Simulation summary

compound; space group; case; theory; result
Sr2CuSi; R3m; (11-20) surface, 8.3 Å film; HSE06; average DOS within approximately ±0.2 eV of the Fermi level 0.514 states/eV per atom
PtSrRa2O6 (110) surface; Fm-3m; 9.1 Å thick; r²SCAN; "mean nearest-neighbour (NN) spacing 2.178 Å; z_max − z_min of the slab's atomic positions 8.445 Å; minimum distance between any two atoms 1.857 Å"